Computed values

At the r2SCAN meta-GGA level, AgPt₂Zr₂ (space group #127) (remark: metallic, and in good metals electrons carry most of the heat) shows a B/G ratio of 3.06, a longitudinal acoustic velocity of 4.37 km/s, a speed of sound (transverse waves) of 2.08 km/s, an average speed of sound of 2.34 km/s, a T_Debye of 261 K and a minimum lattice thermal conductivity of 0.67 W m⁻¹ K⁻¹.

At the r2SCAN+U+rVV10 level, Br₆InRb₂Ti (space group #14) shows a volume of 34.0 Å^3/atom.

At the r2SCAN+rVV10 level, MnNpSe₅Sr₂ (space group #36) shows a magnetization M of 0.89 μ_B/atom.

At the r2SCAN+SOC level, NaMn2VF8 (space group Cmmm) shows a magnetocrystalline anisotropy constant of 0.23 MJ/m³ and a magnetocrystalline anisotropy energy of 0.076 meV per magnetic atom.

At the r2SCAN meta-GGA level, BiCaO₅Ta (space group #61) shows an electron density-of-states effective mass of 0.75 m_0, an effective DOS N_c (T = 300 K) of 1.6e+19 cm⁻³, a gap to the next-higher conduction band of 0.05 eV, a hole effective mass of 5.3 m_0, a m*_DOS,h of 7.2 m_0 and a N_V (300 K) of 4.9e+20 cm⁻³.

According to r2SCAN+rVV10, La₆P₂SSe₃ (space group #12) has a CIELAB lightness L* of 45, a CIE a* of -9, a b* (CIELAB color) of -18 and a C* (CIELAB color) of 20.

At the r2SCAN+U shifted to the HSE06 gap level, Li₃MnNi₃O₈ (space group #2) shows a refractive index n at 50° from [010] (λ = 589 nm) of 2.37, a refractive index at 589 nm at 34° to the c axis of 2.70 and a refractive index along the a axis at 589 nm of 2.77.

According to r2SCAN shifted to the HSE06 gap, O₆TiY₂Zn (space group #14) has a long-wavelength index of refraction of 2.10, a high-frequency dielectric constant of 4.40, a refractive index at 589 nm of 2.14, a long-wavelength birefringence of 0.048, a 589 nm birefringence of 0.053 and an Abbe number V_d of 32.